Computed values

DyNiOsSi₂ (space group I4̄m2)
functional: r²SCAN
remark: 4f moments left out
magnetization M: 0.0 μ_B/atom